DFT results

r2SCAN+rVV10 predicts that a gain peak (mostly the antisymmetric C-H stretch of CH3 bonded to N; the lower in wavenumber of 2 such) in the infrared difference spectrum (after less before, reacting groups only, field normal to the surface, 20 cm-1 line width) of the step Hf-O-H* + Zr(NMe2)4 → Hf-O-Zr(NMe2)3* + HNMe2 (earlier: HfCl4 binds at O-H and loses Cl as HCl, then H2O replaces the grafted group's Cl with OH, releasing HCl (three times)) on OH-terminated α-cristobalite SiO₂(101) with 4.9 single Si-OH groups per nm² (1.6 nm² cell) (remark: not checked against measurements; the product may have lower forms) has an IR intensity gain per cell, expressed as a single line of equal peak height of 56 km/mol.